According to r2SCAN, MgSeF$_{6}$ [P2$_{1}$/c, no. 14] has a valence-band separation E$_{v1}$ − E$_{v2}$ of 0.00 eV.
At the r2SCAN + spin-orbit coupling level, the zinc scandium rhodium oxide ZnScRhO$_{4}$ [Imma, no. 74] shows a valence-band spin splitting of 0.00 meV, a linear-in-k valence-band spin-splitting parameter of 0.00 eV Å, a conduction-band spin splitting of 0.00 meV and a k-linear conduction-band spin-splitting coefficient of 0.00 eV Å.
At the r2SCAN shifted to the HSE06 gap level, Ag$_{3}$Y$_{2}$SbSe$_{6}$ [C2/m, no. 12] shows a n (λ = 589 nm, E at 39° to a) of 4.12, a principal refractive index at 589 nm (axis inclined 50° to c) of 4.49 and a refractive index for 589 nm light polarised parallel to the b-axis of 4.89.
According to r2SCAN+U, the cesium actinium tungsten oxide CsAcW$_{2}$O$_{7}$ [P4/mmm, no. 123] has a W spin moment magnitude (with SOC) of 0.31 Bohr magnetons.